DFT results

Compound, Symmetry, System, Theory, Result
scandium rhodium telluride ScRhTe, F-43m, "under biaxial strain of +2.25% in the (001) plane, other dimensions fixed", rev-vdW-DF2, strain energy Es 15.62 meV/atom; mean in-plane stress (negative in compression) 4.989 GPa
ZrSe2Br2, C2/m, under biaxial strain of -1.2% in the (001) plane, r2SCAN+D3(BJ), strain energy Es 2.326 meV/atom; mean in-plane stress (negative in compression) -1.144 GPa
Pd2Cl5F3, Cm, -3.6% biaxial strain in the (001) plane, WC, strain energy Es 11.29 meV/atom; mean in-plane stress (negative in compression) -2.818 GPa
magnesium lead tin selenide MgPb3Sn2Se6, P3m1, applied [11-20]–[1-100] shear of +5.4%, N12, strain energy Es 5.442 meV/atom; shearing stress (τ) 1.160 GPa
rock salt lead(II) selenide, -, under biaxial strain of -0.5% in the (110) plane, rVV10, strain energy Es 0.439 meV/atom; mean in-plane stress (negative in compression) -0.466 GPa
magnesium cadmium zinc oxide Mg2CdZnO4, P-4m2, under biaxial strain of +1% in the (001) plane, SCAN, strain energy Es 0.893 meV/atom; mean in-plane stress (negative in compression) 1.017 GPa
indium monosulfide (InS), Pnnm, under biaxial strain of +1% in the (001) plane, DFT-PBEsol, strain energy Es 1.311 meV/atom; mean in-plane stress (negative in compression) 0.891 GPa
RbCsHOCl, P1, "under biaxial strain of +1.5% in the (001) plane, other dimensions fixed", DFT-r2SCAN, strain energy Es 1.607 meV/atom; mean in-plane stress (negative in compression) 0.602 GPa